Calculated properties

Y2Pd6B (Fm-3m, no. 225), neutral B monovacancy, 36-atom cell by DFT-HSE06 => density of states within about 0.4 eV of the Fermi level 0.239 states/eV per atom
AgSeO3, neutral O monovacancy (3-fold site) in a sheet, 20-atom cell by TM => density of states within about 0.4 eV of the Fermi level 0.349 states/eV per atom
MgPd14Sb (P4/mmm, no. 123) by BLYP => density of states within about 0.4 eV of the Fermi level 1.139 states/eV per atom
HfZr2Pd (P4/mmm), neutral Pd-on-Zr antisite, 32-atom cell by r²SCAN-L => density of states within about 0.4 eV of the Fermi level 0.929 states/eV per atom
Ca3In12Sn (P4/mmm, no. 123) by vdW-DF3-opt2 => density of states within about 0.4 eV of the Fermi level 0.498 states/eV per atom
Sc3Rh4Ga (R-3m, no. 166), neutral Sc monovacancy (8-fold site), 32-atom cell by DFT-HSE06 => density of states within about 0.4 eV of the Fermi level 0.245 states/eV per atom
Co6Ni7Cu (P3m1, no. 156) by BLYP => density of states within about 0.4 eV of the Fermi level 1.242 states/eV per atom, spin polarisation near the Fermi level -67.64 %, largest spin moment on one atom 1.741 μB
MgZr3C2 (P6_3/mmc, no. 194) by r²SCAN+D3(BJ)-ATM => density of states within about 0.4 eV of the Fermi level 0.515 states/eV per atom
hexagonal ZrO (P-62m), Ru substituting for Zr (6-fold site), 1 in 18 by DFT-HSE06 => density of states within about 0.4 eV of the Fermi level 0.166 states/eV per atom
VCo3 (Pm-3m, no. 221) by BLYP => density of states within about 0.4 eV of the Fermi level 0.988 states/eV per atom
HfNb4MoN6 (R3), W substituting for Hf, 1 in 4 by DFT-PBEsol => density of states within about 0.4 eV of the Fermi level 0.198 states/eV per atom
HfNi2B2 (I4/mmm, no. 139) by r²SCAN+SOC => density of states within about 0.4 eV of the Fermi level 0.508 states/eV per atom
MgLa2Co2 (P4/mbm, no. 127), substitutional Al impurity at the Co site, 1 in 12 by DFT-PBEsol => density of states within about 0.4 eV of the Fermi level 1.132 states/eV per atom, spin polarisation near the Fermi level -8.66 %, net spin moment of the cell 1.194 μB, largest spin moment on one atom 0.630 μB
Sc3Au2CuZn3 (P31m, no. 157) by DFT-r2SCAN => density of states within about 0.4 eV of the Fermi level 0.628 states/eV per atom
GaAlSb2 (C222, no. 21), substitutional Se impurity at the Sb site, 1 in 16 by DFT-PBEsol => density of states within about 0.4 eV of the Fermi level 0.383 states/eV per atom
Pd3Au8 (C2/m), neutral Au vacancy (site 1 of 4), 33-atom cell by DFT-r2SCAN => density of states within about 0.4 eV of the Fermi level 0.303 states/eV per atom
TiWCu (P4/nmm, no. 129) by DFT (LDA) => density of states within about 0.4 eV of the Fermi level 0.571 states/eV per atom
Ru2Al3 (I4/mmm), Co substituting for Al (next to 6 Al and 8 Ru), 1 in 15 by DFT-r2SCAN => density of states within about 0.4 eV of the Fermi level 0.285 states/eV per atom, spin polarisation near the Fermi level -0.14 %, net spin moment of the cell 2.746 μB, largest spin moment on one atom 2.275 μB
Y6P5Bi (C2/m, no. 12) by DFT-PBEsol => density of states within about 0.4 eV of the Fermi level 0.167 states/eV per atom
V6PtNi (Pm-3, no. 200), substitutional Co impurity at the Ni site, 1 in 4 by DFT-PBEsol => density of states within about 0.4 eV of the Fermi level 1.250 states/eV per atom
Mn4ZnGa19 (Cm) by HSEsol => density of states within about 0.4 eV of the Fermi level 0.341 states/eV per atom, spin polarisation near the Fermi level -37.56 %, largest spin moment on one atom 3.244 μB
Ta10Ge7 (P-31m, no. 162) by r²SCAN-L => density of states within about 0.4 eV of the Fermi level 0.459 states/eV per atom
Mg2FeRh4Ge (P4/mmm, no. 123) by EV93 => density of states within about 0.4 eV of the Fermi level 0.304 states/eV per atom, spin polarisation near the Fermi level -5.21 %, largest spin moment on one atom 3.313 μB
Y2Au (Pnma, no. 62), substitutional Cd impurity at the Au site, 1 in 8 by DFT-r2SCAN => density of states within about 0.4 eV of the Fermi level 0.770 states/eV per atom